First-principles data

* Ni<sub>5</sub>Ba<sub>6</sub>O<sub>15</sub> (R32): AM05 maximum atom-resolved spin moment 1.482 μB
* Co2Te2ClBr (Pmm2), sheet, 1 layer: HISS maximum atom-resolved spin moment 0.980 μB
* Bi<sub>3</sub>Ce<sub>2</sub>Li<sub>6</sub>As (Cm): DFT (PBEsol) maximum atom-resolved spin moment 0.912 μB, mixing energy relative to Li<sub>3</sub>CeAs<sub>2</sub> and Li<sub>3</sub>CeBi<sub>2</sub> in the P-3m1 structure 17.36 meV per atom, density of states within about 0.4 eV of the Fermi energy 1.668 states/eV per atom, spin polarization near E<sub>F</sub> 74.80 %
* ZnMnF<sub>4</sub> (P2<sub>1</sub>/c), (010) surface plane, 4.8 Å thick film: hybrid DFT (HSE06) (remark: not the ground state) maximum atom-resolved spin moment 4.632 μB
* MnYBaS<sub>4</sub> (P2<sub>1</sub>/m): HSE03 maximum atom-resolved spin moment 3.654 μB
* PbSnFeLiO<sub>6</sub> (R3): hybrid DFT (HSE06) (remark: doubtful: the run may have ended in a false, metastable or unconverged electronic or spin state) maximum atom-resolved spin moment 1.811 μB
* H<sub>2</sub>Cu<sub>3</sub>O<sub>2</sub>F<sub>4</sub> (P2<sub>1</sub>/c): AM05 (remark: not the ground state) maximum atom-resolved spin moment 0.539 μB
* Ga<sub>3</sub>In<sub>12</sub>SiN<sub>14</sub> (I-4): DFT (r2SCAN) maximum atom-resolved spin moment 0.256 μB